DFT results

Formula; Symmetry; lab value; Functional; Result
KLiAg2I4; I222; -; r2SCAN+rVV10; "effective mass of electrons along the crystallographic a axis 0.31 m_e; electron effective mass along the b axis 0.38 m_e; electron effective mass along the c axis 0.85 m_e"
cadmium antimonide (CdSb); Pbca, No. 61; electron mass 0.15 m_e (density-of-states), electron mass 0.15 m_e; r2SCAN+rVV10; "electron effective mass along the c axis 0.15 m_e; electron effective mass along the b axis 0.16 m_e; effective mass of electrons along the crystallographic a axis 0.18 m_e"
Ba₃S₁₃V₄; C2/c, No. 15; -; r2SCAN+rVV10; "electron effective mass along the b axis 15 m_e; effective mass of conduction electrons along a direction inclined 16° to the reciprocal lattice vector a* 15 m_e; electron mass 16° off the c-axis 22 m_e"
Rb2IrCl4F2; C2/m; -; r2SCAN+rVV10; "electron effective mass at 2° from the a axis 4.0 m_e; electron effective mass along the b axis 6.6 m_e"
FeO₁₄P₄V; P1, No. 1; -; r2SCAN+U; effective mass of electrons along the crystallographic a axis 1.2 m_e
Ac₆O₁₂Tc; R-3, No. 148; -; r2SCAN meta-GGA; "electron mass m* in the basal (ab) plane 21 m_e; electron effective mass along the c axis 10 m_e"
antimony telluroiodide (SbTeI); C2/m, No. 12; -; r2SCAN+rVV10; "electron effective mass along the b axis 0.19 m_e; effective electron mass at 4° to the ab-plane normal 0.23 m_e; electron effective mass at 4° from the a axis 1.2 m_e"
ordered Hf₀.₈₇₅Zr₀.₁₂₅O₂; P-1, No. 2; -; r2SCAN meta-GGA; "electron effective mass at 42° from the normal to the ac plane 1.1 m_e; effective mass of conduction electrons along a direction inclined 38° to the reciprocal lattice vector a* 1.5 m_e; effective electron mass at 30° to the ab-plane normal 6.2 m_e"
K₄O₈TlY₃; R-3m, No. 166; -; r2SCAN meta-GGA; "electron mass m* in the basal (ab) plane 0.35 m_e; electron effective mass along the c axis 0.72 m_e"
Ho₂PmRb₃Se₆; C2/m, No. 12; -; r2SCAN+rVV10; "electron effective mass along the b axis 0.46 m_e; effective mass of electrons along the crystallographic a axis 0.46 m_e; electron effective mass perpendicular to the ab plane 0.69 m_e"
CoLa₃NiO₈Sr; Pm, No. 6; -; r2SCAN+U; "effective mass of electrons along the crystallographic a axis 1.8 m_e; electron effective mass along the b axis 2.7 m_e"
Rb₃SmTe₆Tm₂; C2/m, No. 12; -; r2SCAN+rVV10; "electron effective mass along the b axis 0.42 m_e; effective mass of electrons along the crystallographic a axis 0.42 m_e; electron effective mass perpendicular to the ab plane 0.72 m_e"
LaCuO3; P21/c; -; r2SCAN meta-GGA; "effective electron mass m*_e (∥ [10−1]) 9.0 m_e; conduction-band effective mass at 17° from [101] 12 m_e; electron effective mass along the b axis 12 m_e"
lanthanum nickel manganite (La₂NiMnO₆); P2₁/c, No. 14; -; r2SCAN+U; "electron effective mass along the b axis 1.1 m_e; electron effective mass at 6° from the a axis 1.3 m_e; effective electron mass at 6° to the ab-plane normal 1.6 m_e"
Ag₃Br₂Cl₆Sb; C2/m, No. 12; -; r2SCAN+rVV10; "electron effective mass along the b axis 1.3 m_e; effective electron mass at 15° to the ab-plane normal 1.8 m_e; electron effective mass at 15° from the a axis 7.0 m_e"
Ba₂O₈OsU; P-1, No. 2; -; r2SCAN meta-GGA; "conduction-band effective mass at 3° from [011] 3.8 m_e; conduction-band effective mass at 8° from [01−1] 5.8 m_e; effective mass of conduction electrons along a direction inclined 8° to the reciprocal lattice vector a* 12 m_e"